Calculated properties

crystal & symmetry & case & functional & result \\
\hline
CsSnBr2I & Amm2 & -1% uniaxial strain along [001] & PBEsol & d$_{max}$ from Cs to its first coordination shell 4.229 Å; avg. transverse strain ε$_{T}$ 0.331 % \\
CsLuO$_{8}$S$_{2}$ & C2/m & biaxial ε$_{∥}$ = +0.5%, (100) plane & PBE & d$_{max}$ from Cs to its first coordination shell 3.646 Å; lattice strain Δd/d$_{0}$ of the (100) planes -0.265 % \\
CsNbWO6 & Imma & - & PBEsol & d$_{max}$ from Cs to its first coordination shell 3.764 Å \\
Cs2PbO3 & Cmc21 & at 1 GPa & PBEsol & d$_{max}$ from Cs to its first coordination shell 3.252 Å; ΔV/V$_{0}$ -2.270 % \\
ordered CsSn$_{2}$Cl$_{2.5}$Br$_{2.5}$ & Cm & -2.4% [100] uniaxial strain & PBE & d$_{max}$ from Cs to its first coordination shell 4.002 Å; avg. transverse strain ε$_{T}$ 0.459 % \\
BCsSe$_{3}$ & P2$_{1}$/c & -1% [010] uniaxial strain & PBEsol & d$_{max}$ from Cs to its first coordination shell 3.974 Å; avg. transverse strain ε$_{T}$ 0.358 % \\
Cs2CdZnO3 & Pc & +3% biaxial strain in the (100) plane & PBEsol & d$_{max}$ from Cs to its first coordination shell 3.170 Å; lattice strain Δd/d$_{0}$ of the (100) planes -2.541 % \\
CsLaO$_{6}$Zr$_{2}$ & Amm2 & -1% [010] uniaxial strain & PBE & d$_{max}$ from Cs to its first coordination shell 3.705 Å; avg. transverse strain ε$_{T}$ 0.242 % \\
CsNaCd8Bi6 & Pmmm & +0.75% biaxial strain in the (001) plane & PBE & d$_{max}$ from Cs to its first coordination shell 4.945 Å; lattice strain Δd/d$_{0}$ of the (001) planes -1.157 % \\
CsInOS & Pmm2 & external pressure of 4.5 GPa & PBE & d$_{max}$ from Cs to its first coordination shell 2.764 Å; ΔV/V$_{0}$ -9.261 % \\